Calculated properties

According to DFT-r2SCAN, a regular Si-Si bond with added 2 Cl near the interface of SiO2 on Si(001) (model 2) (1.9 Å into the Si from interface 1) (remark: one site in one model; shallow levels aren't counted; its depth differs with its charge) has a q for all E_F within the Si band gap of 0.00 e.
According to PBEsol on HSE06 geometries, a C self-interstitial paired with Sc substituting for Si (Cᵢ–Sc_Si) in 4H-SiC (4H, k site of the Si sublattice, charge state 0 with S = 1/2, near-Cs symmetry) has a total spin population on the C atoms of 0.68 electrons, a total spin population on the Sc atoms of 0.15 electrons and a total spin population on the Si atoms of 0.17 electrons.
According to HSE06 on r2SCAN geometries, a Ga atom (bonded to 4 O; 3.11 Å from the defect) at an O vacancy (charge 0; the missing O was bonded to 2 Ga and 1 Zn; nearest metals Ga at 1.4 Å, Ga at 1.6 Å, Zn at 2.4 Å, Ga at 3.1 Å and Ga at 3.3 Å) in gallium zinc oxide (amorphous, 2 Ga per 1 Zn) (remark: such values missed their lab check; a learned potential made the glass) has a ⁷¹Ga C_Q of -8.3 MHz.
According to DFT-r2SCAN, a Zn atom (bonded to 3 O; to 4 O without the defect; 1.93 Å from the defect) at an O vacancy with one H 2.8 Å away (charge -1; as H on metal; the missing O was bonded to 2 In and 1 Zn; the metals nearest to the vacant site are In at 1.8 Å, Zn at 1.9 Å, In at 2.5 Å, Zn at 2.7 Å and In at 3.6 Å) in indium zinc oxide (amorphous, 5 In per 1 Zn) (remark: such values missed their lab check; a learned potential made the glass; it may ionize in a larger cell; metals trap two of the electrons, and in HSE06 such forms are almost never as stable as charge +1) has an electric quadrupole interaction constant C_Q(⁶⁷Zn) of 9.2 MHz and a quadrupole asymmetry parameter η of 0.56.
At the binary-encounter-Bethe (BEB) theory on G0W0 levels//ωB97X-D3(BJ) level, gaseous Mn(CO)4 (name: tetracarbonylmanganese) (remark: not checked against measurements; a ground state's spin is unsure) shows a peak total electron-impact ionisation cross-section of 16.8 Å² and a peak position of the electron-impact ionization cross section of 95 eV.
At the LAK on r2SCAN geometries level, an O atom (bonded to 3 Ga at 1.83 to 1.90 Å) in amorphous Ga-Zn oxide (Ga:Zn = 1:5) (defect-free, quenched sample 5) (remark: such values missed their lab check; a learned potential made the glass) shows an electric quadrupole coupling constant C_Q of the O-17 nucleus of 5.24 MHz.
According to r2SCAN+rVV10, a 3-atom Pd cluster on the bare RuO₂(110) surface (most stable configuration found, no reaction with the surface) (remark: this method missed its lab check; the slab's magnetism may be an artefact; this method wrongly makes the bulk metal magnetic; a cluster changed between flat and heaped in this method) has a formation energy per atom with respect to bulk metal of 1.28 eV.
At the PBEsol with a finer k-mesh on r2SCAN+rVV10 geometries level, a shorted capacitor of polar (Pca21) HfO2 (001) between W(110) electrodes (8 cation planes thick, bcc W strained to fit the film, abrupt single-domain model, polarization counted from cubic fluorite, with 1 O removed for each outermost cation at its top interface) (remark: not checked against measurements) shows an E_up − E_down per unit area of 0.50 J/m2.
According to optB88-vdW//rev-vdW-DF2, the surface reaction SiI₂CH₃_ads → SiICH₃_ads + I_ads on Ti₅Si₃(0001), Si/Ti termination (remark: the same calculation in rev-vdW-DF2 missed its lab check; the program warned about an electronic state; no saddle was found on the path) has an activation energy along the proposed path, from the adsorbed reactant of 0.65 eV.
At the DFT-r2SCAN level, Na substituting for Cd paired with In substituting for Cd (NaCd–InCd) in CdTe (defect charge of 0) shows a q_Bader(Te) for one atom 5.0 Å from the defect center of -0.73 e, a mean QTAIM charge q(Cd) of 2 atoms 6.1 Å from the centre of the defect of 0.61 e, a mean QTAIM charge q(Cd) of 2 atoms 6.2 Å from the centre of the defect of 0.60 e and a q_Bader(Cd) for one atom 7.0 Å from the defect center of 0.61 e.
At the collision-limit rate theory on PW6B95-D3(BJ)//ωB97X-D3(BJ) level, RhCl₃ + CH₃CH₂OH → Rh(CH₃CH₂O)Cl₂ + HCl (gas-phase protonolysis) (remark: the same calculation in ωB97M-V missed its lab check on rates; no saddle was found, and the real rate may be far lower; a ground state's spin is unsure) shows a log10 k_∞ at 100 °C (upper limit, k_∞ in cm³ molecule⁻¹ s⁻¹) of -12.0, a log10 k_∞ at 200 °C (upper limit, k_∞ in cm³ molecule⁻¹ s⁻¹) of -11.7, a log10 k_∞ at 300 °C (upper limit, k_∞ in cm³ molecule⁻¹ s⁻¹) of -11.4 and a log10 k_∞ at 400 °C (upper limit, k_∞ in cm³ molecule⁻¹ s⁻¹) of -11.2.
According to ωB97M-V/SMD//B3LYP-D4, the aqueous cleavage of the Ge-O bond of GeH(SiH3)2-OH (a cluster model of SiGe) by HF with H3O⁺ (3 further explicit waters, etchant at 1 mol/L, its parts already together, associative path) (remark: this method missed its lab check; rough, as its top isn't a saddle) has a gas-phase electronic energy term in the Gibbs free energy barrier ΔG‡ at 25 °C of -70.7 kJ mol⁻¹, an implicit-solvent correction to the activation free energy at 25 °C of 25.1 kJ mol⁻¹, a ΔZPVE term in ΔG‡ (25 °C) of 9.3 kJ mol⁻¹, a thermal enthalpy part of the Gibbs energy barrier at 25 °C of 5.3 kJ mol⁻¹ and an entropic contribution (−TΔS‡) to the Gibbs free energy of activation at 25 °C of 42.0 kJ mol⁻¹.
At the LAK on r2SCAN geometries level, an O atom (bonded to 3 Ga; 3.56 Å from the defect) at an O vacancy holding two H (charge +2; as one H on metal and a hydroxyl; the missing O was bonded to 3 Ga; nearest metals Ga at 1.8 Å, Ga at 1.8 Å, Ga at 2.5 Å, Ga at 3.3 Å and Ga at 3.4 Å) in amorphous Ga-Zn oxide (Ga:Zn = 5:1) (remark: such values missed their lab check; a learned potential made the glass) shows an electric quadrupole coupling constant C_Q of the O-17 nucleus of 4.09 MHz.
According to r2SCAN+rVV10, a surface Zr atom (bonded to 6 O and H; 0.9 Å below the adsorbate-free surface's top heavy atom) beside intact adsorbed SiH2Cl2 on clean m-ZrO₂(-111) (adsorption density 0.75 nm⁻²) (remark: at best metastable, as a reacted form is lower) has a Zr-O bond length (min) of 2.05 angstrom, a max. Zr-O bond distance of 2.27 angstrom and a d(Zr–H) of 2.07 angstrom.
According to DFT-r2SCAN, a vacancy of O next to interstitial H in monoclinic HfO2 (P21/c) (on the O site with 3 Hf neighbours at a mean 2.08 Å, net spin 1 μB at charge +2 and 0 μB at charge +1, in a metastable form at charge +1) (remark: one charge is never the lowest (negative U); the pair isn't bound at some charges; the host also self-traps holes; such energies were too low in their lab check) has a vertical photoluminescence energy for hole capture at charge +1 of 2.25 eV and an E_abs for hole photoemission to the valence band from q = +2 (vertical) of 4.17 eV.
According to r2SCAN+rVV10, layered hexagonal (held flat) AlN with Y on 25% of the cation sites, with the dopants confined to every second basal plane (stress-free, Al36Y12N48 cell) has a volume/cation of 23.54 Å^3 and an axial ratio c/a of 1.199.